Calculated properties

formula  symmetry  system  theory  remark  result
MoCl5/β-Si3N4(0001) (clean surface)  -  coverage 0.67 per nm², intact  r2SCAN+rVV10  not checked against measurements; partly dissociated, with a bond stretched by over 18%; the gap nearly closes, so it's sensitive to the cell and method; the surface is metastable, as it has a lower form; at best metastable, as a reacted form is lower in r2SCAN+rVV10  ΔE_ads (negative means binding) -3.42 eV
the aqueous cleavage of the Si-O bond of Si(OH)2F-OH by acid hydrolysis with H3O⁺  -  3 further explicit waters, etchant at 1 mol/L, associative path  DLPNO-CCSD(T)/CBS//B3LYP-D4 plus ωB97M-V/SMD solvation  this method missed its lab check; probably too high, as the hydronium must stay beside the bond  Gibbs free energy of the reactant complex relative to the separated reactants at 25 °C 31.8 kJ mol⁻¹; relative Gibbs energy of intermediate 1 (adduct, 25 °C, separated reactants = 0) 67.3 kJ mol⁻¹; relative free energy at 25 °C of the adduct formed as the second intermediate, with the sum of the isolated reactants set to zero 64.0 kJ mol⁻¹; relative Gibbs energy of intermediate 3 (adduct, 25 °C, separated reactants = 0) 66.3 kJ mol⁻¹; fourth transition-state free energy with respect to infinitely separated reactants (silicon–oxygen bond cleavage, 25 °C) 68.2 kJ mol⁻¹; Gibbs free energy change from the separated reactants to the product complex at 25 °C 29.8 kJ mol⁻¹
amorphous In-Zn mixed oxide with a molar In-to-Zn ratio of 5:1  -  In atom (bonded to 6 O; 3.73 Å from the defect) at an O vacancy (charge +2; the missing O was bonded to 1 In and 2 Zn; nearest metals In at 2.2 Å, Zn at 2.3 Å, Zn at 2.5 Å, In at 3.2 Å and In at 3.7 Å)  LAK on r2SCAN geometries  such values missed their lab check, which had only other elements; a learned potential made the glass  ¹¹⁵In nuclear quadrupole coupling constant (C_Q) -240 MHz
reaction SiH3Cl* → SiH2Cl* + H* on Si-terminated NbSi2(10-12) precovered with 7.8 CH3O per nm²  -  1.53 nm² cell  harmonic transition-state theory on r2SCAN+rVV10//rev-vdW-DF2  the same calculation in rev-vdW-DF2 missed its lab check on clean surfaces' barriers; the surface itself rearranges; the layer rearranges into a higher form than its reference, and a lower one may exist; the barrier may be far too high, as the top wasn't joined to the reactant; no saddle, as the path falls straight to the products  log10 of the reverse rate constant in s⁻¹ at 300 °C, per site at unit coverages 4.7; log10 of the reactive sticking coefficient at 300 °C, neglecting site blocking by the layer -10.1
platinum dialuminide  Fm-3m  Ag dissolved, rich limits set by the pure elements or spontaneous vacancies, ignoring other compounds  r²SCAN  this method missed its lab check  equilibrium Ea for Al-vacancy-assisted diffusion from the ground-state site, Pt-rich 1.98 eV; equilibrium Ea for Al-vacancy-assisted diffusion from the ground-state site, Al-rich 5.28 eV
amorphous In-Ga mixed oxide with a molar In-to-Ga ratio of 2:1  -  O atom (bonded to 4 In at 2.07 to 2.28 Å), defect-free, quenched sample 6  r²SCAN  such values missed their lab check; a learned potential made the glass  C_Q(¹⁷O) -3.18 MHz; η (EFG) 0.70
a-InGaZnO (In:Ga:Zn = 2:3:1)  -  O atom (bonded to 1 In, 1 Ga and 1 Zn; to 1 In and 2 Ga without the defect; 1.98 Å from the defect) at an O vacancy (charge +2; the missing O was bonded to 1 In, 2 Ga and 1 Zn; nearest metals Zn at 2.2 Å, Ga at 2.3 Å, Ga at 2.3 Å, In at 2.5 Å and Ga at 3.3 Å)  LAK on r2SCAN geometries  such values missed their lab check; a learned potential made the glass; includes a lasting rearrangement of the glass  C_Q(¹⁷O) 4.80 MHz
H_i in a-In-Y-O (In:Y = 5:1)  -  charge -1, with H bonded to In at 1.96 Å, In at 2.02 Å, Y at 2.28 Å, and 2.50 Å from the nearest O  r²SCAN  a learned potential made the glass; this method's wavenumbers just missed their lab check  highest H vibrational frequency in the harmonic approximation 1265 cm⁻¹; q_Bader(H) -0.53 e
AlSb  F-43m  Rh on Al's site  HSE  unreliable, as a larger cell changes the relaxation energy greatly  relaxation energy E_rel (electron capture, initial charge 0) 0.17 eV; mean phonon energy ħω for electron capture at q = 0 24 meV
TaSi2  P6222  Ca on Si's site, rich limits set by the pure elements or spontaneous vacancies, ignoring other compounds  r²SCAN  not checked against measurements  defect formation energy of dissolved Ca, Ta-rich chemical potentials, bulk Ca reference 2.89 eV; defect formation energy of dissolved Ca, Si-rich chemical potentials, bulk Ca reference 3.58 eV
CN on the (001) face of Al/Cu-terminated η2-CuAl in the b < c < a setting  -  -  rev-vdW-DF2  this method missed its lab check  E_form (ref. CH4(g), NH3(g), H2(g)) 1.90 eV
Ti(CH3)Cl2 + CH3Cl abstraction channel of the gas-phase Ti(CH3)Cl3 + CH3 reaction  -  -  transition-state theory with Eckart tunneling on ωB97M-V//ωB97X-D3(BJ)  not checked against measurements  log10 of the high-pressure-limit rate constant (cm³ molecule⁻¹ s⁻¹) at 100 °C -21.3; log10 of the high-pressure-limit rate constant (cm³ molecule⁻¹ s⁻¹) at 200 °C -19.4; log10 of the high-pressure-limit rate constant (cm³ molecule⁻¹ s⁻¹) at 300 °C -18.2; log10 of the high-pressure-limit rate constant (cm³ molecule⁻¹ s⁻¹) at 400 °C -17.3
antiparallel bilayer of WGe2N4 in AbBcBbA CbBaBbC stacking  -  sites lettered from the bottom, anions in capitals  HSE06 on r2SCAN+rVV10 geometries  not checked against measurements  valence band maximum at the Γ point with respect to the top-surface vacuum level -5.510 eV; projected weight of the highest-energy valence band state on layer 1 from the bottom 50 %; projected weight of the highest-energy valence band state on layer 2 from the bottom 50 %; CBM energy at the K point referenced to the top-surface vacuum level -3.838 eV; layer 1 contribution to the CBM (layers counted from the bottom) 50 %; layer 2 contribution to the CBM (layers counted from the bottom) 50 %
amorphous In-Ga mixed oxide with a molar In-to-Ga ratio of 3:1  -  O atom (bonded to 4 In; 3.77 Å from the defect) at interstitial H (charge -1; as a hydroxyl; nearest metals In at 2.5 Å, In at 2.6 Å, In at 2.8 Å, In at 3.0 Å and In at 3.3 Å)  LAK on r2SCAN geometries  such values missed their lab check; a learned potential made the glass; it may ionize in a larger cell; metals trap two of the electrons, and in HSE06 such forms are almost never as stable as charge +1  C_Q(¹⁷O) -2.24 MHz
tetragonal hafnium oxide  -  Sc_Hf  DD-RSH-CAM  less sure for a partly filled d or f shell; this method missed its lab check  (+/-) defect level above the top of the valence band 2.23 eV; (+/-) defect level below the bottom of the conduction band 5.12 eV
iridium oxide  P42/mnm  yttrium diffusion via vacancies, on Ir's site, paired with a vacancy of Ir  RPBE on r2SCAN geometries  the same calculation in r2SCAN missed its lab check; a structure wasn't relaxed in its final electronic state  Q at fixed vacancy concentration 3.99 eV